We ran PBEsol+DMFT on a neutral Hf vacancy defect (Vac_Hf) in cubic Fe4HfPt (F-43m) (24-site supercell) and found that its maximum long-time d-shell magnetic moment in the paramagnetic phase is 1.860 Bohr magnetons and its largest instantaneous d-shell moment m_inst is 2.396 Bohr magnetons. We ran PBEsol+DMFT on Ti2Co6B (Fm-3m) and found that its maximum long-time d-shell magnetic moment in the paramagnetic phase is 0.256 Bohr magnetons, its largest instantaneous d-shell moment m_inst is 1.602 Bohr magnetons and its quasiparticle mass enhancement is 1.566. We ran PBEsol+DMFT on monoclinic As2FeHf4Ni (Pm) and found that its maximum long-time d-shell magnetic moment in the paramagnetic phase is 0.293 Bohr magnetons, its largest instantaneous d-shell moment m_inst is 1.752 Bohr magnetons and its quasiparticle mass enhancement is 1.148. When a neutral Al vacancy defect (Va_Al) (next to 8 Al and 4 V) in tetragonal Al6NbV (P4/mmm) (32-site supercell) is calculated with PBEsol+DMFT, the maximum long-time d-shell magnetic moment in the paramagnetic phase is 0.470 Bohr magnetons and the largest instantaneous d-shell moment m_inst is 1.956 Bohr magnetons. We ran PBEsol+DMFT on the (001) surface of LiTiSi2O6 (C2/c) (7.4 Å film) and found that its maximum long-time d-shell magnetic moment in the paramagnetic phase is 0.899 Bohr magnetons and its largest instantaneous d-shell moment m_inst is 1.395 Bohr magnetons. When the (100) surface of YFe4As2 (P42/mnm) (7.1 Å film) is calculated with PBEsol+DMFT, the maximum long-time d-shell magnetic moment in the paramagnetic phase is 1.925 Bohr magnetons and the largest instantaneous d-shell moment m_inst is 2.406 Bohr magnetons. We ran PBEsol+DMFT on monoclinic In3O6SnTi2 (C2/m) and found that its maximum long-time d-shell magnetic moment in the paramagnetic phase is 0.552 Bohr magnetons, its largest instantaneous d-shell moment m_inst is 1.477 Bohr magnetons and its quasiparticle mass enhancement is 1.702. We ran PBEsol+DMFT on the cubic Au2GaMn (110) surface (Fm-3m) (6.7 Å thick) and found that its maximum long-time d-shell magnetic moment in the paramagnetic phase is 3.973 Bohr magnetons and its largest instantaneous d-shell moment m_inst is 4.042 Bohr magnetons. We ran PBEsol+DMFT on the tetragonal O6Rh2W (001) surface (P42/mnm) (4.5 Å thick) and found that its maximum long-time d-shell magnetic moment in the paramagnetic phase is 0.037 Bohr magnetons and its largest instantaneous d-shell moment m_inst is 1.040 Bohr magnetons. When triclinic Ca4CoMnO12Ta2 (P-1) is calculated with PBEsol+DMFT, the maximum long-time d-shell magnetic moment in the paramagnetic phase is 2.980 Bohr magnetons and the largest instantaneous d-shell moment m_inst is 3.149 Bohr magnetons. When a neutral H interstitial in ScCu2O4 (I41/a) (28-atom cell) is calculated with PBEsol+DMFT, the maximum long-time d-shell magnetic moment in the paramagnetic phase is 0.719 Bohr magnetons and the largest instantaneous d-shell moment m_inst is 0.920 Bohr magnetons. We ran PBEsol+DMFT on the trigonal BiNiTe (11-20) surface (P3m1) (8.0 Å thick) and found that its maximum long-time d-shell magnetic moment in the paramagnetic phase is 0.086 Bohr magnetons, its largest instantaneous d-shell moment m_inst is 0.968 Bohr magnetons and its quasiparticle mass enhancement is 1.223. When Fe on the Mn site (Fe_Mn) in kutnohorite C2CaMnO6 (substitution level 1/4) is calculated with PBEsol+DMFT, the maximum long-time d-shell magnetic moment in the paramagnetic phase is 4.851 Bohr magnetons and the largest instantaneous d-shell moment m_inst is 4.867 Bohr magnetons. We ran PBEsol+DMFT on a sheet of monoclinic Co2MnSe6 (C2/m) (2-layer-thick film) and found that its maximum long-time d-shell magnetic moment in the paramagnetic phase is 3.065 Bohr magnetons and its largest instantaneous d-shell moment m_inst is 3.318 Bohr magnetons. We ran PBEsol+DMFT on a neutral O vacancy (site 2 of 3) in La2CoPtO6 (P21/c) (40-atom cell) and found that its maximum long-time d-shell magnetic moment in the paramagnetic phase is 2.792 Bohr magnetons and its largest instantaneous d-shell moment m_inst is 2.837 Bohr magnetons. When the (100) surface of Cr5Co (Cmmm) (4.0 Å film) is calculated with PBEsol+DMFT, the maximum long-time d-shell magnetic moment in the paramagnetic phase is 1.387 Bohr magnetons, the largest instantaneous d-shell moment m_inst is 2.464 Bohr magnetons and the quasiparticle mass enhancement is 1.964. When the (11-20) surface of FePt2Au (R-3m) (4.1 Å film) is calculated with PBEsol+DMFT, the maximum long-time d-shell magnetic moment in the paramagnetic phase is 2.946 Bohr magnetons and the largest instantaneous d-shell moment m_inst is 3.058 Bohr magnetons. When Ga7CoN8 (P4/mmm) (far pair) is calculated with PBEsol+DMFT, the maximum long-time d-shell magnetic moment in the paramagnetic phase is 0.548 Bohr magnetons and the largest instantaneous d-shell moment m_inst is 1.292 Bohr magnetons. We ran PBEsol+DMFT on HfTiN2 (R-3m) and found that its maximum long-time d-shell magnetic moment in the paramagnetic phase is 0.117 Bohr magnetons, its largest instantaneous d-shell moment m_inst is 1.447 Bohr magnetons and its quasiparticle mass enhancement is 1.171. We ran PBEsol+DMFT on the orthorhombic FeLiO3 (100) surface (Pnna) (4.8 Å thick) (remark: not the ground state) and found that its maximum long-time d-shell magnetic moment in the paramagnetic phase is 2.699 Bohr magnetons and its largest instantaneous d-shell moment m_inst is 2.996 Bohr magnetons. When Fe substituting for Si (6-fold site) in Pt2Si3 (P63/mmc) (4.17% Fe) is calculated with PBEsol+DMFT, the maximum long-time d-shell magnetic moment in the paramagnetic phase is 2.730 Bohr magnetons and the largest instantaneous d-shell moment m_inst is 2.893 Bohr magnetons. When a neutral H interstitial in CuCrO2 (C2/m) (32-atom cell) is calculated with PBEsol+DMFT, the maximum long-time d-shell magnetic moment in the paramagnetic phase is 2.893 Bohr magnetons and the largest instantaneous d-shell moment m_inst is 3.042 Bohr magnetons. When a neutral Fe vacancy defect (Vac_Fe) in tetragonal CoFe2 (I4/mmm) (27-site supercell) is calculated with PBEsol+DMFT, the maximum long-time d-shell magnetic moment in the paramagnetic phase is 2.353 Bohr magnetons and the largest instantaneous d-shell moment m_inst is 2.666 Bohr magnetons. We ran PBEsol+DMFT on Nb on the Te site (Nb_Te) (3-fold site) in tetragonal Ga2Te5 (I4/m) (substitution level 1/20) and found that its maximum long-time d-shell magnetic moment in the paramagnetic phase is 0.775 Bohr magnetons and its largest instantaneous d-shell moment m_inst is 1.827 Bohr magnetons.